DFT results

Mn2SnV3P6O24 (space group #1); r²SCAN+U; number of 3d electrons per manganese atom in filled states: 5.1; centroid of the occupied Mn 3d PDOS (E_VBM = 0): -3.34 eV; number of 5s electrons per tin atom in filled states: 0.6; centroid of the occupied Sn 5s PDOS (E_VBM = 0): -10.26 eV; number of 5p electrons per tin atom in filled states: 0.9; centroid of the occupied Sn 5p PDOS (E_VBM = 0): -7.71 eV
Ir4Ta3LiSb4 (space group #121); r²SCAN; number of 5p electrons per antimony atom in filled states: 3.6; centroid of the occupied Sb 5p PDOS (E_VBM = 0): -3.71 eV